When a (010)-oriented PdSSe surface (space group P21/c) (5.8 Å thick) is calculated with DFT (PBE), the valence band maximum below the vacuum level is 5.15 eV.
When ordered PbS0.5Se0.5 (space group R-3m) is calculated with PET-OMat-S (machine-learned potential), the formation energy from the elements is -0.56 eV/atom.
We ran DFT (PBE) on the (001) surface of CaZnF4 (space group I41/a) (8.4 Å film) and found that its surface formation energy is 0.40 J/m2.
We ran PET-OMAD-S (machine-learned potential) on the (010) surface of Au2O3 (space group Fdd2) (13.0 Å film) and found that its surface formation energy is 1.39 J/m2.
When the Pb(Nb) defect in MoN2Nb (space group P63/mmc) (on 1 of 8 sublattice sites) is calculated with DFT (PBE), the energy of substitution is 5.43 eV.
When TiN (titanium nitride) is calculated with WC (remark: doubtful: it includes the strain energy of another functional's geometry), the formation energy from the elements is -2.17 eV/atom. Measurements on TiN (Fm-3m) find a formation enthalpy of -338.1 kJ/mol, or -1.752 eV/atom (cubic, 298 K).
We ran DFT (PBE) on a (10-10)-oriented ordered Ge0.75Si0.25 surface (space group P63mc) (d_slab = 7.0 Å, hydrogen termination) and found that its electron affinity χ is 3.57 eV.
When a (11-20)-oriented CoIrSi4 surface (space group R-3m) (7.8 Å thick) is calculated with MACE-MPA-0 (machine-learned potential), the surface formation energy is 1.52 J/m2.
When BaMg2Pb2 (space group P4/nmm) is calculated with DFT (PBEsol) (remark: doubtful), the electronic density of states near the Fermi level (within about 0.2 eV) is 0.235 states/eV per atom.
We ran DFT (PBE) on a neutral Sn vacancy in KSn2Br5 (space group I4/mcm) (32-atom cell) and found that its average outward displacement of the defect's nearest neighbors is 0.091 Å and its largest atomic shift in the host crystal is 1.125 Å.
We ran r²SCAN+SOC on a sheet of 1T-platinum diselenide (space group P-3m1) (4 monolayers) (remark: doubtful) and found that its electronic density of states near the Fermi level (within about 0.2 eV) is 0.129 states/eV per atom.
When the (110) surface of rock-salt SrSe (space group Fm-3m) (6.6 Å film) is calculated with DFT (PBEsol), the average nearest-neighbor distance ⟨d_NN⟩ is 3.054 Å, the film thickness t from the outermost nuclear positions is 4.378 Å and the shortest interatomic contact is 3.010 Å.
When ordered Sc0.5Al0.5N (space group R3m) is calculated with r2SCAN meta-GGA, the atomic volume is 12.5 Å3/atom.
We ran MACE-MPA-0 (machine-learned potential) on Ag2Al5Cu2Ni (space group Cm) and found that its incompressibility is 103 GPa.
We ran DFT-LDA on Sn substituting for Si in Ni2SiO4 (space group Fd-3m) (1 in 4) and found that its total spin magnetic moment of the cell is 16 μ_B and its largest atomic spin magnetic moment is 1.530 μ_B.
We ran DFT (PBEsol) on a (100)-oriented Ag3Cl4Li surface (space group C2/m) (12.8 Å thick) and found that its valence band maximum below the vacuum level is 6.10 eV.